At the r2SCAN level, SrMgCdAs2O8 (space group R3) (remark: doubtful: the cell and its end members may not have kept one structure) shows a mixing energy relative to SrMg2As2O8 and SrCd2As2O8 in the R-3 structure of 21.88 meV/atom.